Calculated properties

Crystal & Symmetry & System & Functional & Result \\
\hline
Zn4AsPN6 & Cm & ε_biax = +2% in the (010) plane & GGA-PBEsol & volume 11 Å³ per atom \\
B19 TiAu & - & ε_biax = +1.5% in the (001) plane & rVV10 & net magnetic moment 0.5 μB per atom \\